Computed values

crystal, system, method, shortest Co-Ir distance [Å], Bader charge of the Co solute [e], "expansion normal to the boundary, relative to the clean one [Å]", magnetic moment of the Co solute [μB]
Co at the (221)[11̄0] Σ9 STGB of fcc Ir, "occupying Ir lattice sites, 2.25 solutes per nm²", r2SCAN, 2.65, 0.67, -0.03, 2.12